At the HSE06 on r2SCAN+rVV10 geometries level, a two-dimensional α-type In2Se3 monolayer (at +4% biaxial strain, relaxed from a polar start, fourfold metal below and sixfold above) (remark: not checked against measurements) shows a valence band maximum relative to the vacuum above (at 0.41 of the way from Γ to M) of -7.131 eV and a conduction band minimum relative to the vacuum above (at Γ) of -5.788 eV.

According to LDA, layered hexagonal (held flat) Al0.75Sc0.25N with P on 8.33% of the anion sites (stress-free, one quasi-random Al36Sc12P4N44 cell) (remark: not checked against measurements) has an energy relative to the wurtzite phase of 169.1 meV per formula unit.

According to transition-state theory on r2SCAN-D4//PBE0-D3(BJ), the gas-phase reaction SbI3 + H2O → SbI2(OH) + HI (remark: not checked against measurements; the saddle lies below the separated products; the barrier from the reactants' complex may be much higher) has a log10 of the rate per molecule in s⁻¹ under 100 Pa of the co-reactant (200 °C) of -2.9, a log10 of the rate per molecule in s⁻¹ under 100 Pa of the co-reactant (300 °C) of -1.9 and a log10 of the rate per molecule in s⁻¹ under 100 Pa of the co-reactant (400 °C) of -1.2.

At the PBE0-D3(BJ)/SMD//B3LYP-D4 level, Y silicate Y-O scission by H2O2(aq) (cluster model Y(OH)2(H2O)-OSi(OH)3, no O-O scission) (3 further explicit waters, etchant at 1 mol/L, a path on which the metal first binds the new group) (remark: this method missed its lab check; includes the metal's uptake of water; the metal may hold too few waters; forms with a further bridge, which can be much lower, were left out) shows a Gibbs energy of the reactant complex relative to the separated reactants (25 °C) of -46.3 kJ/mol, a Gibbs energy of the first transition state relative to the separated reactants (Y-O forms, 25 °C) of -29.8 kJ/mol, a Gibbs energy of the first intermediate relative to the separated reactants (with the bond whole and a new group other than water on the metal, 25 °C) of -40.7 kJ/mol, a Gibbs energy of the second transition state relative to the separated reactants (2 H transfers, 25 °C) of -29.4 kJ/mol, a Gibbs energy of the second intermediate relative to the separated reactants (with the bond whole and a new group other than water on the metal, 25 °C) of -52.3 kJ/mol and a Gibbs energy of the third transition state relative to the separated reactants (2 H transfers, 25 °C) of -35.1 kJ/mol.

According to HSE06 on r2SCAN geometries, a Ga atom (bonded to 4 O; 2.84 Å from the defect) at an O vacancy (charge 0; the missing O was bonded to 2 Ga and 1 Zn; nearest metals Ga at 1.1 Å, Zn at 2.1 Å, Ga at 2.8 Å, Ga at 3.0 Å and Ga at 3.2 Å) in InGaZnO4 in the amorphous phase (remark: such values missed their lab check; a learned potential made the glass) has a quadrupole coupling C_Q of ⁷¹Ga of 30.4 MHz.

At the RPBE level, Al-doped Cu Σ5 (310)[001] symmetric tilt grain boundary (fcc) (one solute atom per 0.81 nm²) (remark: only its sign in r2SCAN was checked against measurements) shows a Rice-Wang change in the work of separation per solute atom (negative if embrittling) (solute left where the cleavage finds it) of 0.21 eV.

According to r2SCAN+rVV10, the reaction Hf(NMe2)4 → Hf(NMe2)3* + NMe2* (dissociative adsorption) on pristine Mo(110) surface (1.12 nm² cell) (remark: the saddle covers only a later part of the step) has a zero-point correction to the activation barrier (from the adsorbed state) of -0.03 eV and a zero-point correction to the transition-state energy (relative to the separated reactants) of -0.04 eV.

At the PBEsol level, the band of the rock of CH2 bonded to C and N (mixed with the rock of CH3 bonded to C; the lower in wavenumber of 2 such; 2 modes per cell) at the reacting site after the step Ge-H* + Hf(NEtMe)4 → Ge-Hf(NEtMe)3* + HNEtMe on H-passivated Ge(100)-2×1 surface made up of H–Ge–Ge–H dimers (1.3 nm² cell) (remark: not checked against measurements; the product may have lower forms) shows an infrared intensity (per cell, field normal to the surface) of 0.5 km/mol.

According to RPBE on rescaled rev-vdW-DF2 geometries, the Si-terminated tetragonal MoSi2(112) surface with one Si atom at 0.5 Å depth replaced by Pt (remark: the same calculation in rev-vdW-DF2 missed its lab check on pure metals) has a substitution energy (Pt taken from solid Pt, Si returned to solid Si) of -0.40 eV and a segregation energy (from the like site 4.4 Å deep, negative if this site is favored) of -2.51 eV.

According to LAK on r2SCAN geometries, an H atom (of a hydroxyl; nearest O at 0.978 and 2.04 Å; its O has In at 2.17 Å (which has 5 O), In at 2.32 Å (6 O), In at 2.37 Å (6 O)) at interstitial H (charge -1; as a hydroxyl; nearest metals In at 2.6 Å, In at 2.7 Å, In at 2.8 Å, In at 2.9 Å and In at 3.1 Å) in amorphous In-Ga mixed oxide with a molar In-to-Ga ratio of 3:1 (remark: such values missed their lab check, which had only other elements; a learned potential made the glass; it may ionize in a larger cell; metals trap two of the electrons, and in HSE06 such forms are almost never as stable as charge +1) has a quadrupole coupling C_Q of ²H of 0.261 MHz and a field-gradient asymmetry η of 0.06.

At the a collision-limit estimate on ωB97M(2)//PBE0-D3(BJ) level, the gas-phase reaction [InPh3]2 → 2 InPh3 (remark: not checked against measurements) shows a log10 of an upper bound on the high-pressure rate constant in s⁻¹ (200 °C) of 8.4, a log10 of an upper bound on the high-pressure rate constant in s⁻¹ (300 °C) of 10.4 and a log10 of an upper bound on the high-pressure rate constant in s⁻¹ (400 °C) of 11.8.

At the rev-vdW-DF2 level, SO2 on the bare ruthenium (0001) surface (coverage 0.99 per nm², intact) (remark: the same calculation in r2SCAN+rVV10 missed its lab check) shows an adsorption energy (negative if bound) of -2.21 eV.

According to r2SCAN + dilute-defect thermodynamics with r2SCAN vibrations, a silicon-on-titanium antisite (SiTi) in Si2Ti (Fddd) (with a the shortest axis and c the longest) (remark: not checked against measurements) has a log10 of the equilibrium concentration per lattice site at 400 °C (stoichiometric crystal) of -20.6, a log10 of the equilibrium concentration per lattice site at 400 °C (0.2 at.% excess Si) of -2.7 and a log10 of the equilibrium concentration per lattice site at 400 °C (0.2 at.% excess Ti) of -34.3.

According to PBEsol, rutile-structured TiO2 ((111) film clamped to the lattice of RuO2, space group Cm, the ideal rutile cell's axes a ≤ b) (remark: the same calculation in r2SCAN+rVV10 missed its lab check; its symmetry isn't settled; r2SCAN+rVV10 missed a lab check of how strain shifts anatase's soft mode; undoped rutile TiO2 comes out much too soft) has a soft-mode frequency along a of 84 cm-1, a soft-mode frequency along b of 84 cm-1, a soft-mode frequency along c of 10 cm-1, a soft-mode share of the ionic permittivity along a of 0.41, a soft-mode share of the ionic permittivity along b of 0.41 and a soft-mode share of the ionic permittivity along c of 0.21.

At the r2SCAN+rVV10 level, the reaction Al(py)* + 3 F* → Al vacancy + AlF3(py)(g) (py = pyridine) at a top Al atom (originally bonded to 5 F) on α-AlF3 (11-20) (1.39 nm² cell) (remark: not checked against measurements) shows a desorption energy of the etch product of 4.37 eV.

At the r2SCAN + a Boltzmann size-effect model level, Ta2Si (I4/mcm) ((101) top surface, current in that plane and perpendicular to [11-1], single crystal with fully diffuse surfaces) (remark: not checked against measurements; its bulk resistivity comes from a calculation that missed its lab check) shows a square-wire resistivity at 295 K (5 nm wide) of 76.1 μΩ cm, a square-wire resistivity at 295 K (10 nm wide) of 57.9 μΩ cm and a square-wire resistivity at 295 K (20 nm wide) of 48.9 μΩ cm.

According to HSE06 ΔSCF on r2SCAN geometries, the nearest metal to an H on metal at interstitial H (charge -1) in amorphous In-Zn oxide (In:Zn = 1:1) (remark: not checked against measurements; a learned potential made the glass; some sites include a lasting rearrangement of the glass; most sites probably have a lower form) has a scatter (1σ) of the core-level In 3d binding-energy shift (over 6 sites where that is In) of 0.38 eV.

At the HSE06 on r2SCAN geometries level, an O atom (bonded to 4 Ga; to 3 Ga without the defect; 3.72 Å from the defect) at an O vacancy (charge 0; the missing O was bonded to 3 Ga; nearest metals Ga at 1.5 Å, Ga at 1.6 Å, Ga at 2.2 Å, Ga at 3.4 Å and Ga at 3.7 Å) in amorphous Ga-Zn mixed oxide with a molar Ga-to-Zn ratio of 5:1 (remark: such values missed their lab check; a learned potential made the glass) shows a quadrupole coupling C_Q of ¹⁷O of 3.22 MHz.

According to rev-vdW-DF2, atomic O adlayer on Al/Co-terminated CoAl(110) (0.91 nm² cell) (remark: not checked against measurements) has a mean formation energy per adsorbate (1.1 per nm², against O2(g)) of -3.19 eV, a mean formation energy per adsorbate (4.4 per nm², against O2(g)) of -3.38 eV, a mean formation energy per adsorbate (6.6 per nm², against O2(g)) of -3.39 eV, a mean formation energy per adsorbate (8.8 per nm², against O2(g)) of -3.39 eV and a mean formation energy per adsorbate (11.0 per nm², against O2(g)) of -3.31 eV.

According to CCSD(T)//ωB97X-D3(BJ), dissociative ionization of gaseous GeBr2I into GeBr2 + I⁺ + 2 e⁻ by electron impact (remark: not checked against measurements) has a thermochemical threshold energy at 0 K of 11.07 eV.

According to ωB97M-V//ωB97X-D3(BJ), the gas-phase dissociative ionization e⁻ + WF5(OtBu) → WF5 + OtBu⁺ (rearranged) + 2 e⁻ (remark: not checked against measurements) has a thermochemical threshold energy at 0 K of 9.78 eV.

At the binary-encounter-Bethe (BEB) theory on Hartree-Fock orbitals with an ωB97M-V threshold level, gaseous AlCl2(NEt2) (name: dichloro(diethylamido)aluminium) (remark: not checked against measurements) shows an electron-impact ionization rate coefficient (Maxwellian electrons, kT = 2 eV) of 4.2e-16 m³/s, an electron-impact ionization rate coefficient (Maxwellian electrons, kT = 3 eV) of 3.5e-15 m³/s, an electron-impact ionization rate coefficient (Maxwellian electrons, kT = 5 eV) of 2.5e-14 m³/s and an electron-impact ionization rate coefficient (Maxwellian electrons, kT = 10 eV) of 1.4e-13 m³/s.

At the RPBE//r2SCAN+rVV10 level, the reaction Sc(acac)2* + F* → Sc vacancy + ScF(acac)2(g) at a top Sc atom (originally bonded to 6 F) on sixfold-coordinated site on ScF3(100) (1.62 nm² cell) (remark: not checked against measurements; a state may be metastable; crowded by its periodic images; includes a rearrangement of the surface; the vacancy's form may be peculiar to r2SCAN+rVV10) shows a desorption energy of the etch product of 2.42 eV.

According to r2SCAN, Mn substituting for Al at the coincidence interface of RuAl(110) with Ti-terminated TiN(111) (substituting on the most compressed Al site, one solute atom per 1.64 nm², matched at 13:21 surface cells, rotated by 11.3°, TiN strained by 1.7% and -1.2%) (remark: not checked against measurements; an idealized interface, with no sites tried inside the TiN) has a segregation energy from a substitutional site in bulk RuAl (negative if bound) of 0.07 eV.

According to HSE06, interstitial O in amorphous In-Ga oxide (In:Ga = 1:1) (at a site where it rests at charge 0 as a peroxide ion, with O bonded to Ga at 1.90 Å, In at 2.43 Å, and O bonded to In at 2.12 Å, In at 2.14 Å) (remark: a learned potential made the glass; not checked against measurements, and a related check on crystals missed; one site in one model) has a transition level above valence band (0/-2) of 1.83 eV.

At the r2SCAN+rVV10 + transition-state theory with a kT/h prefactor level, an O dangling bond (backed by two Hf) near the interface of amorphous HfO2 on monolayer WSe2 (1.5 Å into the amorphous HfO2 from interface 1, total charge 0, reaction: O-H + H′2 → O-H′ + HH′) (remark: one path at one site in one model; not checked against measurements) shows a log10 of the zero-point-corrected forward rate per second (at 125 °C) of -32.3, a log10 of the zero-point-corrected forward rate per second (at 400 °C) of -13.6, a log10 of the zero-point-corrected reverse rate per second (at 125 °C) of -31.7 and a log10 of the zero-point-corrected reverse rate per second (at 400 °C) of -13.2.

According to r2SCAN on HSE06 geometries, a substitutional copper impurity (CuC) in C (Fd-3m) (charge +1, spin 1, about C3v symmetry, nucleus: C with 4 C at 1.52 to 1.55 Å, 3.92 Å from the atom with the most spin, mean of 6 alike) (remark: in a test radical the isotropic part was over 25% off the all-electron value) has an isotropic ¹³C hyperfine coupling a of 14.1 MHz and an axial ¹³C hyperfine coupling b (A∥ = a + 2b) of 2.55 MHz.

At the rev-vdW-DF2 level, C2H4_ad → CH2CH_ad + H_ad on PtSi (011) (Si-terminated, axes b < a < c) shows a C-H distance in the transition state (breaking bond) of 1.82 Å, a magnitude of the transition state's imaginary frequency (rigid slab) of 631 cm-1, a net Bader charge on the adsorbate in the transition state of -1.17 e and a zero-point correction to the forward barrier of -0.15 eV.

At the HSE06 level, interstitial technetium (Tc_{i}) in Si-I (charge -1, spin 1, about Td symmetry) (remark: sensitive to the k-mesh) shows a net spin on all the Si atoms of 1.03 electrons and a net spin on all the Tc atoms of 0.97 electrons.

At the ωB97M-V//ωB97X-D3(BJ) level, the dissociative (e,2e) ionization of gas-phase Sb(SH)3 to SH⁺ and neutral Sb(SH)2 (remark: not checked against measurements) shows a thermochemical threshold energy at 0 K of 12.90 eV.

According to LAK on r2SCAN geometries, a Zn atom (bonded to 4 O at 1.93 to 2.11 Å) (the higher in coupling of 2 such) in amorphous Ga-Zn mixed oxide with a molar Ga-to-Zn ratio of 1:5 (defect-free, quenched sample 1) (remark: such values missed their lab check; a learned potential made the glass) has a quadrupole coupling C_Q of ⁶⁷Zn of 30.0 MHz.

According to r2SCAN-D4//ωB97X-D3(BJ), the gas-phase dissociative ionization e⁻ + SnMe2I → SnMe2 + I⁺ + 2 e⁻ (remark: not checked against measurements) has a thermochemical threshold energy at 0 K of 12.40 eV.